DFT results

## non-crystalline InGaZnO₄, Zn atom (with a share of the trapped electrons; neighbours O at 1.89 and 2.01 Å; nearest metal Ga at 2.48 Å; 1.63 Å from the defect) at an O vacancy (charge 0; the missing O was bonded to 1 Ga and 2 Zn; nearest metals Zn at 1.6 Å, Ga at 1.7 Å, Zn at 1.8 Å, Zn at 2.7 Å and Zn at 3.3 Å)
r2SCAN results
remark: not checked against measurements; a learned potential made the glass; with the core hole its sign may differ
initial-state Zn 1s binding energy relative to the average for zinc in the defect-free film: 1.35 eV
Zn 1s binding energy shift without final-state effects, relative to the same atom in the absence of the defect: 0.54 eV